Calculated properties

Task: estimate the LDA+SOC result for scandium aluminum nitride (ScAlN2) (P3m1).
Answer: calculated minimum vertical band gap 3.058 eV

Task: estimate the GW (G0W0 from LDA) result for cadmium mercury zinc sulfide (CdHgZnS3) (P3m1).
Answer: calculated minimum vertical band gap 1.152 eV

Q: What does HSE06@PBE give for a sheet of In1 Sb3 Se3 Te3?
A: The calculated minimum vertical band gap is 1.175 eV.

Task: estimate the HSE06@PBE result for BaSrZr2O6 (R3m) (+2.25% biaxial strain in the (0001) plane).
Answer: calculated minimum vertical band gap 4.892 eV